First-principles data

Q: What does DFT (PBEsol) give for a Hf substitutional on Zr (HfZr) in TaZrSi2 (#166) (sublattice concentration 1/7)?
A: The average DOS within approximately ±0.4 eV of the Fermi level is 0.504 states/eV per atom.